Within r2SCAN meta-GGA, Ba₂MoN₃ (No. 64) is found to have a Mo–N nearest-neighbor distance of 1.84 Å and a Ba–N nearest-neighbor distance of 2.74 Å.
RaPdO₂ (No. 63) was studied in r2SCAN meta-GGA, where its main component V_zz of the EFG tensor at Ra equals -43.1 ×10²¹ V/m², its Ra-site field-gradient asymmetry parameter equals 0.64, its main component V_zz of the EFG tensor at O equals -11.5 ×10²¹ V/m², its O-site field-gradient asymmetry parameter equals 0.03, its O quadrupolar coupling constant C_Q (absolute value) equals 7.11 MHz and its maximum oxygen nuclear quadrupole resonance (NQR) frequency equals 2.13 MHz.
Within r2SCAN meta-GGA, YPd₂Al (No. 194) is found to have a (ρλ)_max (worst transport axis) of 14.9 ×10⁻¹⁶ Ω m².
Within r2SCAN meta-GGA, Ni₂TiIn (No. 225) is found to have an interband imaginary permittivity ε″ at 0.5 eV of 39, an interband imaginary permittivity ε″ at 0.75 eV of 45, an interband imaginary permittivity ε″ at 1 eV of 24, an interband imaginary permittivity ε″ at 1.25 eV of 13, an interband imaginary permittivity ε″ at 1.5 eV of 13 and an interband imaginary permittivity ε″ at 2 eV of 21.
Within r²SCAN+rVV10, ordered Mg₀.₅Zn₀.₅Te (No. 8) is found to have a mean atomic volume of 30.7 Å3/atom.
FeCoNi6 (P4/mmm) was studied in r2SCAN meta-GGA, where its unscreened plasma energy of the conduction electrons equals 6.62 eV, its smallest principal Drude plasma energy ħω_p equals 6.56 eV, its lowest volume plasmon energy E_p equals 11.56 eV, its −ε′/ε″ (633 nm) equals 0.48, its total solar absorptance of an opaque surface equals 29 % and its daylight transmittance of a 10 nm film equals 17 %.
Ba₃Pt₃Ga₈ (No. 71) was studied in r2SCAN meta-GGA, where its elastic stiffness constant C11 equals 120 GPa, its elastic stiffness constant C12 equals 43.7 GPa, its elastic stiffness constant C13 equals 40.6 GPa, its elastic stiffness constant C22 equals 71.9 GPa, its elastic stiffness constant C23 equals 27.9 GPa and its elastic stiffness constant C33 equals 131 GPa.
Within r2SCAN meta-GGA, DyPd₂Ge (No. 62) is found to have an electronic density of states at the Fermi level N(E_F) of 0.32 per eV per atom.